Simulation summary

| compound | symmetry | system | theory | remark | result |
|---|---|---|---|---|---|
| monoclinic hafnium oxide | P21/c | complex formed by a substitutional La impurity at the Hf site and a substitutional C impurity at the O site, O site, CN = 3 (Hf), d_avg = 2.08 Å, M = 1 μB (q = +2), 2 μB (q = +1), metastable at q = +2 | HISS | it has rearranged away from the named sites; one charge is never the lowest (negative U); such values missed their lab check | vertical PL energy, conduction band electron captured by the defect at q = +2 2.17 eV; vertical photoionization energy for electron emission from charge state +1 5.23 eV |
| 4H-silicon carbide | - | complex formed by a vacancy on the C sublattice and a substitutional B impurity at the C site, C_k–C_k site pair, M(q = 0) = 1 μ_B, M(q = -1) = 0 μ_B | r2SCAN | such energies were too low in their lab check | vertical PL energy, conduction band electron captured by the defect at q = 0 0.26 eV; vertical photoionization energy for electron emission from charge state -1 1.56 eV; Eem for hole capture at q = -1 (vertical, if radiative) 1.04 eV; vertical excitation energy from the VBM to the defect level, initial charge state 0 2.35 eV |
| bixbyite yttrium oxide | - | substitutional F impurity at the O site, total spin moment of 1 μB in the 0 charge state and 0 μB in the -1 charge state, with a metastable structure in the 0 charge state | DD-r²SCAN | it has rearranged away from the named sites; the host also self-traps holes; such values missed their lab check | Eem for hole capture at q = -1 (vertical, if radiative) 4.60 eV; vertical excitation energy from the VBM to the defect level, initial charge state 0 6.30 eV |
| HZO | Pc | complex formed by H in an interstitial position and a substitutional C impurity at the O site, 1Hf+2Zr-coordinated O site (mean 2.11 Å), net spin polarization 0 μB in the +1 charge state and 1 μB in the 0 charge state | HSE06 | a lower electronic state was found; one charge is never the lowest (negative U); the host also self-traps holes; such energies were too low in their lab check | Eem for hole capture at q = 0 (vertical, if radiative) 0.72 eV |
| diamond cubic silicon | Fd-3m | complex formed by Te at a substitutional site and Te at a substitutional site, net spin moment: 0 μB for charge +2, 1 μB for charge +1 | HISS | it has rearranged away from the named sites; such values missed their lab check | vertical PL energy, conduction band electron captured by the defect at q = +2 0.30 eV; vertical photoionization energy for electron emission from charge state +1 0.36 eV; Eem for hole capture at q = +1 (vertical, if radiative) 1.06 eV; vertical excitation energy from the VBM to the defect level, initial charge state +2 1.12 eV |
| monoclinic gallium oxide | - | complex formed by a vacancy on the O sublattice and a substitutional Ca impurity at the Ga site, O site with 3 Ga neighbours at a mean 1.91 Å and Ga site with 6 O neighbours at a mean 2.00 Å, magnetic moment 1 μ_B at q = 0 and 0 μ_B at q = -1, metastable configuration at q = -1 | HISS | one charge is never the lowest (negative U); the host also self-traps holes; such values missed their lab check | Eem for hole capture at q = -1 (vertical, if radiative) 2.42 eV; vertical excitation energy from the VBM to the defect level, initial charge state 0 5.32 eV |
| α-Al2O3 | R-3c | Bi on Al's site, net spin 1 μB at charge +1 and 0 μB at charge 0 | r2SCAN | such energies were too low in their lab check | vertical PL energy, conduction band electron captured by the defect at q = +1 3.93 eV; vertical photoionization energy for electron emission from charge state 0 6.13 eV; Eem for hole capture at q = 0 (vertical, if radiative) 1.02 eV; vertical excitation energy from the VBM to the defect level, initial charge state +1 3.22 eV |
| carbon | Fd-3m | Zr at a substitutional site, net spin moment: 1 μB for charge +1, 0 μB for charge 0 | HSE06 | such energies were too low in their lab check | vertical PL energy, conduction band electron captured by the defect at q = +1 4.50 eV; vertical photoionization energy for electron emission from charge state 0 5.09 eV; Eem for hole capture at q = 0 (vertical, if radiative) 0.20 eV; vertical excitation energy from the VBM to the defect level, initial charge state +1 0.79 eV |